{"compound": "BiTeI", "space_group": "P3m1", "method": "r2SCAN+rVV10", "avg. on-site spring constant k of Bi [N/m]": 86, "avg. on-site spring constant k of Te [N/m]": 79, "avg. on-site spring constant k of I [N/m]": 41}
{"compound": "YCoGe2", "space_group": "Cmcm", "method": "r2SCAN", "avg. on-site spring constant k of Y [N/m]": 91, "avg. on-site spring constant k of Co [N/m]": 182, "avg. on-site spring constant k of Ge [N/m]": 142}